Calculated properties

| Formula | Space group | Functional | Remark | Computed E_gap [eV] |
|---|---|---|---|---|
| Al₃AuSm | I4mm | DFT-r2SCAN | 4f levels left out | 0.00 |
| Be₄Ga₂Ge₃N₁₀Si | C2 | r2SCANh | - | 4.46 |